DFT results

According to LC-ωPBE-D3(BJ)/SMD//B3LYP-D4 with no outer waters, the aqueous half-reaction [RuF3(OH)2(H2O)]⁻ + H⁺ + e⁻ ⇌ [RuF3(OH)(H2O)2]⁻ (remark: the same calculation in ωB97M-V/SMD missed its lab check; the method's mean absolute error on like measurements is 0.44 V) has an E⁰ vs. standard hydrogen electrode of 0.55 V.

According to ωB97M-V/C-PCM//B3LYP-D4, Ge-H bond cleavage in GeH(SiH₃)F-H (a cluster model of SiGe) by F⁻ in aqueous solution (3 further explicit waters, etchant at 1 mol/L, associative path) (remark: this method missed its lab check; the change with temperature is unreliable; ωB97M-V's barriers for Ge and SiGe are far above those from measured etch rates) has a log10 of the per-bond transition state theory rate in s⁻¹ at 80 °C in 1 M etchant of -9.5.

According to r2SCAN, a Ga atom (with a share of the trapped electrons; neighbours O at 1.86, 1.87 and 1.99 Å; nearest metal In at 2.79 Å; 1.6 Å from the defect) at an O vacancy (charge 0; the missing O was bonded to 3 In and 1 Ga; nearest metals Ga at 1.6 Å, In at 1.9 Å, In at 2.4 Å, In at 2.5 Å and In at 3.7 Å) in amorphous ternary oxide containing indium and gallium in a mole ratio of 3 to 1 (remark: such values missed their lab check; a learned potential made the glass) has a ⁷¹Ga quadrupole coupling constant (C_Q) of 20.2 MHz and an asymmetry parameter η of the electric field gradient tensor of 0.64.

At the transition-state theory on r2SCAN+rVV10 level, the reaction Hf-N + NH3 → Hf-NH2 + H-N of one molecule with one Hf-N bond in vitreous Hf₂Si₂O₅N₂ (at one 2.33 Å bond picked as typical, with the attacked Hf bonded to 6 O and 1 N, and the leaving N to 1 Si and 3 Hf at angles of 90°, 101° and 114° to the bond) (remark: not checked against measurements; a learned potential made the glass; other bonds change too; includes the molecule's move from another atom, where it may react more easily; no tunnelling or back reaction) shows a pre-exponential factor including the ZPE term at 25 °C (log10 of the value in s⁻¹) of 14.7, a pre-exponential factor including the ZPE term at 400 °C (log10 of the value in s⁻¹) of 13.4 and a pre-exponential factor including the ZPE term at 900 °C (log10 of the value in s⁻¹) of 13.0.